First-principles data

## LiGa (Fd-3m)
DFT (PBEsol) results
remark: doubtful
density of states N(E) averaged over approximately EF ± 0.2 eV: 0.126 states/eV per atom